First-principles data

Q: What does LAK give for Ru3TiC in Pm-3m (same cell size and shape as ZrRu3C)?
A: The density of states within about 0.2 eV of the Fermi energy is 0.300 states/eV per atom.

Task: estimate the WC result for ordered Hf0.75Zr0.25N in Pmm2.
Answer: density of states within about 0.2 eV of the Fermi energy 0.269 states/eV per atom

Task: estimate the HSE12s+SOC result for CoRh4Al5 in P4/m.
Answer: density of states within about 0.2 eV of the Fermi energy 0.193 states/eV per atom

Task: estimate the HSE06 result for NbCu in P4/mmm.
Answer: density of states within about 0.2 eV of the Fermi energy 0.738 states/eV per atom and ⟨v_F⟩ 5.396 10⁵ m/s

Task: estimate the rSCAN result for AgZnScY in F-43m.
Answer: density of states within about 0.2 eV of the Fermi energy 0.737 states/eV per atom and ⟨v_F⟩ 4.323 10⁵ m/s

Task: estimate the r2SCAN result for BiCu2In in Pm (P = 8 GPa).
Answer: density of states within about 0.2 eV of the Fermi energy 0.317 states/eV per atom and ⟨v_F⟩ 10.82 10⁵ m/s

Task: estimate the HSE06 result for YTi2InC in P4/mmm (on the lattice of ScTi2InC).
Answer: density of states within about 0.2 eV of the Fermi energy 0.473 states/eV per atom

Q: What does r2SCAN+rVV10 give for YAgNiGe2 in I-4m2?
A: The density of states within about 0.2 eV of the Fermi energy is 0.393 states/eV per atom.